crystal  space group  method  Poisson's ratio (Voigt–Reuss–Hill average)  v<sub>L</sub> (polycrystal) [km s⁻¹]  v<sub>t</sub> (polycrystal) [km s⁻¹]  Debye temperature from elastic wave velocities [K]
Ti<sub>3</sub>Pb  #223  MACE-MPA-0 (machine-learned potential)  0.339  4.468  2.206  278.7
HfFe<sub>4</sub>Zn  #216  SevenNet-l3i5 (machine-learned potential)  0.360  4.837  2.261  323.9
LiTaFeSn  #216  MACE-MPA-0 (machine-learned potential)  0.291  5.380  2.922  401.3
HfFeZn<sub>4</sub>  #216  DFT (r2SCAN)  0.264  5.067  2.868  394.8